First-principles data

We ran HSE06-D3(BJ)//r²SCAN+rVV10 with a CCSD(T) cluster correction on the etch step OH(g) → OH (on the site's own Si and its neighbour Si), with the surface's Si-Si parted (the first reaction of OH• near the Si-Si back bond of (*Si)(*SiH)2Si(OH)) on Si(110) with one H on each top Si atom (1.25 nm² slab cell) (remark: not checked against measurements) and found that its ΔE$_{rxn}$ (separated reactants → product) is -1.89 eV.
We ran HSE06 on r²SCAN geometries on an O atom (bonded to 2 In and 2 Zn; 2.53 Å from the defect) at interstitial H (charge +1; as a hydroxyl; nearest metals Zn at 2.3 Å, In at 2.5 Å, In at 2.6 Å, In at 2.8 Å and In at 2.9 Å) in amorphous oxide of In and Zn in the atomic ratio 1:2 (remark: such values missed their lab check; a learned potential made the glass) and found that its ¹⁷O quadrupolar coupling constant C_Q is 2.50 MHz.
We ran r²SCAN with HSE06 band edges on H on As's site in Ga7AlAs8 in F-43m (an ordered alloy, on the 16e site with 4 Ga neighbours at a mean 2.46 Å, with the pure elements as reservoirs) (remark: not checked against measurements) and found that its formation energy with the Fermi level at midgap is 3.34 eV and its favored charge state for the Fermi level at the gap center is 0.00 e.
We ran rev-vdW-DF2 on r²SCAN+rVV10 geometries on the reaction Hf-O + H2 → Hf-H + H-O of one molecule with one Hf-O bond in glassy Hf$_{2}$Si$_{2}$O$_{5}$N$_{2}$ (for one typical 2.17 Å bond joining the target Hf (neighbors: 6 O, 1 N) to the leaving O (neighbors: 1 Si, 2 Hf, angles to this bond 98° and 121°)) (remark: the same calculation in r2SCAN+rVV10 missed its lab check on reaction energies; a learned potential made the glass; other bonds change too; the search is unsure in glasses with a metal; the attacked bond doesn't fully break) and found that its overall reaction energy from the free gas molecule and guest-free glass to the product (negative if downhill) is 1.86 eV.
We ran r²SCAN+rVV10 on rev-vdW-DF2 geometries on an ordered monolayer of the amine C6H7N (R-NH2 → RNH2*, R = phenyl) on bare tetragonal SrTiO3(001), SrO-ended (surface density 4.95 molecules per nm², 3 in each cell) (remark: not checked against measurements; protons moved, so the layer isn't quite the equation's product) and found that its energy change per molecule on reaction of the gas with the uncoated surface (negative if energy is released) is -1.12 eV.
We ran r²SCAN ΔSCF on an O atom (neighbours Zn at 1.89 Å (which has 4 O), Zn at 1.96 Å (4 O), Zn at 2.00 Å (5 O), Zn at 2.18 Å (5 O)) in amorphous oxide of In and Zn in the atomic ratio 1:5 (pristine structure from quench run 4) (remark: not checked against measurements; a learned potential made the glass) and found that its O 1s core-level binding energy shift relative to the O average in the defect-free film is -0.20 eV.
When the aqueous cleavage of the Si-Si bond of SiH(OSiH3)(SiH3)-SiH3 (a cluster model of silicon's native oxide) by acid hydrolysis with H3O⁺ (adduct-free direct pathway, 1 M etchant, 3 added explicit waters) is calculated with ωB97M-V/C-PCM//B3LYP-D4 (remark: this method missed its lab check; probably too high, as the hydronium must stay beside the bond), the ΔG(separated reactants → reactant complex) at 25 °C is 47.9 kJ/mol, the free energy of activation (ΔG‡) measured from the separate reactants for Si-Si bond rupture accompanied by Si-O bond formation and 2 hydrogen transfers at 25 °C is 175.8 kJ/mol and the ΔG(separated reactants → product complex) at 25 °C is -46.3 kJ/mol.
When a lone Ge ad-atom directly on AlN(10-10), with no layer in between is calculated with r²SCAN+rVV10, the d$_{min}$(adatom–N) at the saddle point of the lowest-energy hopping path is 1.95 angstrom, the perpendicular height at the transition state for the most favourable hop, referenced to the clean surface's highest atom is 1.84 angstrom, the atoms-in-molecules (AIM) charge at the saddle point of the minimum-barrier hop is 0.05 e and the adatom local spin magnetic moment, magnitude, by Hirshfeld analysis at the saddle of the minimum-barrier hop is 0.01 μB.
When an O atom (bonded to 3 Ga; 3.83 Å from the defect) at interstitial H (charge +1; as a hydroxyl; nearest metals Ga at 2.4 Å, Ga at 2.7 Å, Ga at 3.1 Å, Ga at 3.3 Å and Ga at 3.3 Å) in non-crystalline Ga$_{2}$O$_{3}$ is calculated with HSE06 on r²SCAN geometries (remark: such values missed their lab check; a learned potential made the glass), the ¹⁷O quadrupolar coupling constant C_Q is -5.74 MHz.
When a bilayer of MoSSe (S-Mo-Se from the bottom) on MoSSe (Se-Mo-S from the bottom) sliding from AbA BcB to AbA CaC stacking (vertical pressure P$_{z}$ = 2 GPa, site labels in bottom-up order, uppercase anions) is calculated with rev-vdW-DF2 (remark: not checked against measurements; sensitive to the choice of valence shells), the sliding activation barrier E$_{a}$ is 30.10 meV per unit cell, the areal sliding energy barrier is 3.336 meV/Å^2 and the ideal interlayer shear strength is 901 MPa.
We ran r²SCAN on vacancy-mediated Pd diffusion in TiSi$_{2}$ in #63 (replacing titanium, paired with a titanium vacancy, with a < c < b) (remark: this method missed its lab check) and found that its extrinsic diffusion activation energy (fixed vacancy concentration) is 4.00 eV.
We ran LAK on r²SCAN geometries on an O atom (bonded to 1 Ga and 2 Zn; 3.95 Å from the defect) at an O vacancy (charge +2; the missing O was bonded to 1 Ga and 3 Zn; nearest metals Zn at 2.2 Å, Ga at 2.3 Å, Zn at 2.5 Å, Zn at 2.6 Å and Ga at 3.1 Å) in amorphous oxide with a metal composition of In:Ga:Zn = 1:3:6 (remark: such values missed their lab check; a learned potential made the glass; includes a lasting rearrangement of the glass) and found that its ¹⁷O quadrupolar coupling constant C_Q is 4.90 MHz.
We ran rev-vdW-DF2 on the dissociation of Al(CH$_{3}$CH(CH$_{2}$)CH$_{3}$)2(Me-amd)* into Al(CH$_{3}$CH(CH$_{2}$)CH$_{3}$)(Me-amd)* and CH$_{3}$CH(CH$_{2}$)CH$_{3}$* on Al/Ru-terminated RuAl(110) (Me-amd: N,N'-dimethylacetamidinate) (remark: this method puts whole depositions too far uphill) and found that its reaction energy with each species adsorbed separately is -0.46 eV.
We ran rev-vdW-DF2 on the band of the bend of OH bonded to Si (mixed with the Si-O stretch of OH bonded to Si; motion of the slab's own bonds; 2 modes per cell) at the reacting site before the step O-H* + SiMe3(OEt) → O-SiMe2(OEt)* + CH4 on hydroxylated (101) face of α-cristobalite SiO$_{2}$ with 4.9 OH nm⁻² present as single silanols (1.6 nm² per periodic cell) (remark: not checked against measurements) and found that its IR intensity per cell from the dynamic dipole normal to the surface is 16 km/mol.
When the aqueous conversion of [ReO3(C6H5O2)(H2O)] (distorted octahedral, singlet, ligand bound by 1 phenolic O and 1 phenolic OH, protonated at coordinated phenolic O) to [ReO2(C6H4O2)(OH)(H2O)] (octahedral, singlet, ligand bound by 2 phenolic O) (balanced by liquid water; ligand, in any protonation state: catecholate) is calculated with ωB97M-V/SMD//B3LYP-D4 with no outer waters (remark: not checked against measurements), the standard Gibbs energy change at 25 °C is 5.6 kJ/mol.
When the aqueous W–O cleavage intermediate of WO$_{2}$(OH)-OWO$_{2}$OH (cluster model for WO$_{3}$) with F⁻ as the attacking species (no further explicit waters, etchant at 1 mol/L, a path on which the metal first binds the new group; at this point: with the bond whole and a new group other than water on the metal) is calculated with B3LYP-D4/C-PCM, the W-O bond distance (bond to the leaving group) is 1.914 angstrom, the new W–F bond length is 1.932 angstrom and the angle of the new bond relative to the bond to the leaving group is 153 °.
When Si at the Σ13 (510)[001] STGB in fcc Cu (1 solute atom per 0.98 nm²) is calculated with RPBE (remark: the same calculation in r2SCAN missed its lab check), the E$_{seg}$ at the most favorable segregation site, relative to a substitutional site in bulk Cu (negative if bound) is -0.31 eV.
We ran ωB97X-D3(BJ) on the prereaction complex for the ligand exchange InH$_{2}$F(g) + BH$_{3}$(g) → InH$_{3}$(g) + BH$_{2}$F(g) (in the singlet electronic state) and found that its entropy relative to the separated reactants at 298 K and 1 bar is -133.5 J/(mol K), its bond length d_In–B of the additional bond between the two reacting species is 2.33 angstrom, its Mayer bond order (MBO) of the additional In–B bond linking the reactants is 0.39, its bond length d_H–B of the additional bond between the two reacting species is 1.29 angstrom, its Mayer bond order (MBO) of the additional H–B bond linking the reactants is 0.61 and its Hirshfeld charge of the first reactant fragment is 0.23 e.
When a shorted capacitor of tetragonal (P4mm) PbZr0.5Ti0.5O3 (001) between Pd(001) electrodes (16 cation planes thick, ending in (Zr,Ti)O2 below and PbO above, ordered alloy, fcc Pd strained to fit the film, single domain, polarized away from the top interface) is calculated with TASK on r²SCAN+rVV10 geometries (remark: the same calculation in HSE06 missed its lab check; an interface reacted), the E$_{C}$ − E$_{F}$ at the interface that the polarisation points away from is 2.03 eV, the electron Schottky barrier height with polarization pointing toward the interface is 0.70 eV, the hole barrier Φ$_{h}$ at the interface with negative bound polarization charge is 1.38 eV and the hole barrier height for polarization directed toward the interface is 2.72 eV.
When AlCo in #221 (under (123)[-1-11] shear, all other stress components relaxed) is calculated with r²SCAN (remark: this method missed its lab check), the τ$_{ideal}$ (true shear stress, first peak) is 14.4 GPa and the theoretical strength as a fraction of the shear modulus (τ$_{th}$/μ) is 0.115.
When He trapped at a vacancy of Ti in TiSi in Pnma (He next to 7 Si and 6 Ti) is calculated with r²SCAN, the He vibrational energy ħω (lowest of three modes, frozen host lattice) is 58 meV, the energy quantum of the second-highest of the three localised helium vibrations with the host held fixed is 58 meV and the energy of the highest of the three local vibrational modes of He in a frozen host lattice is 67 meV.
When an In atom (bonded to 6 O at 2.07 to 2.36 Å) in amorphous oxide of In and Ga in the atomic ratio 2:1 (pristine structure from quench run 7) is calculated with LAK on r²SCAN geometries (remark: such values missed their lab check, which had only other elements; a learned potential made the glass), the ¹¹⁵In NMR quadrupolar coupling parameter C_Q is 301 MHz.
When the $\mathrm{C_{i}}$–$\mathrm{Mg_{C}}$ complex in diamond (C) (-1 charge state, S = 1/2, symmetry close to Cs) is calculated with DD-PBE0 on HSE06 geometries, the net unpaired spin on all carbon atoms combined is 1.00 electrons and the net unpaired spin on all magnesium atoms combined is 0.00 electrons.
We ran PBEsol on a single Mg adatom at an A step (with a square microfacet) of Mg(0001) (remark: the same calculation in r2SCAN+rVV10 missed its lab check on metal adatoms) and found that its E$_{ads}$ at the step foot (vs. free atom, negative = bound) is -1.529 eV.
When the $\mathrm{Fe_{Si}}$ defect in zinc-blende Si$_{0.5}$Ge$_{0.5}$ in #216 (an ordered alloy, charge 0, spin 2, about C3v symmetry, nucleus: Si with 4 Ge at 2.39 to 2.40 Å, 7.86 Å from the atom with the most spin, mean of 6 alike) is calculated with HSE06, the Voronoi spin population of the atom is 0.008 electrons, the site-projected net spin of s character (PAW sphere) is 0.001 electrons and the N$_{p}$↑ − N$_{p}$↓ in the atom's PAW sphere is 0.003 electrons.
When a Zn atom (bonded to 4 O; 3.07 Å from the defect) at interstitial H (charge -1; as a hydroxyl; nearest metals Zn at 2.2 Å, Zn at 2.4 Å, Zn at 2.4 Å, Zn at 2.4 Å and Zn at 2.8 Å) in amorphous oxide of Ga and Zn in the atomic ratio 1:5 is calculated with r²SCAN (remark: not checked against measurements; a learned potential made the glass; it may ionize in a larger cell; metals trap two of the electrons, and in HSE06 such forms are almost never as stable as charge +1; includes a lasting rearrangement of the glass; without the cell's charged background, about 0.2 eV higher per unit of positive charge; with the core hole its sign may differ), the Zn 1s BE shift (initial state only) vs. mean Zn BE of the defect-free film is -0.18 eV and the initial-state ΔBE(Zn 1s) vs. the same atom without the defect is -0.25 eV.
We ran r²SCAN on Ge on Zr's site next to Ta on Zr's site in monoclinic ZrO2 in P21/c (charge +1, atom: Ta with 7 O at 1.94 to 2.28 Å, part of the defect) and found that its net Bader charge on Ta in the ground state is 2.94 e.
We ran LDA on r²SCAN+rVV10 geometries on a shorted capacitor of polar (Pca21) HfO2 (111) between Ag(111) electrodes (6 cation planes thick, fcc Ag strained to fit the film, abrupt single-domain model, polarization counted from cubic fluorite) (remark: the same calculation in HSE06 missed its lab check; the electrode is strained by up to 7.0%; an electrode reconstructed) and found that its E$_{C}$ − E$_{F}$ at the interface that the polarisation points away from is 1.64 eV, its electron Schottky barrier height with polarization pointing toward the interface is 1.05 eV, its hole barrier Φ$_{h}$ at the interface with negative bound polarization charge is 2.63 eV and its hole barrier height for polarization directed toward the interface is 3.22 eV.
When the $\mathrm{Mg_{Sn}}$ defect in rutile SnO$_{2}$ (total spin moment of 1 μB in the -1 charge state and 0 μB in the -2 charge state) is calculated with DD-r²SCAN, the double acceptor level (1−/2−) above E$_{v}$ is 1.88 eV and the double acceptor level (1−/2−) below E$_{c}$ is 2.11 eV.
When the reaction NH3 → NH2* + H* (dissociative adsorption) on bare rutile TiO$_{2}$(110) (in-plane supercell area 1.15 nm²) is calculated with r²SCAN+rVV10 (remark: not checked against measurements; sensitive to the slab's thickness), the E$_{ads}$ of the unreacted molecule (negative = bound) is -1.42 eV and the reaction energy ΔE, separated reactants → product is -0.68 eV.
When a Ge dangling bond (backed by three O) with B in place of the Ge near the interface of GeO2 on Ge(001) (z = 3.6 Å into amorphous GeO$_{2}$, with z = 0 at interface 2) is calculated with HISS (remark: one site in one model; shallow levels aren't counted), the charge state stable for all Fermi levels in the Ge band gap is 0.00 e.
When randomly placed W atoms on Ni sites in NiSi2 in Fm-3m (5.8 per 100 lattice sites, or 17% of the Ni sites) is calculated with PBEsol, the minimum W–W nearest-neighbor distance is 3.21 angstrom, the closest W···Ni contact is 3.12 angstrom, the closest W···Si contact is 2.39 angstrom, the minimum Ni–Ni nearest-neighbor distance is 3.49 angstrom, the closest Ni···Si contact is 2.16 angstrom and the minimum Si–Si nearest-neighbor distance is 2.31 angstrom.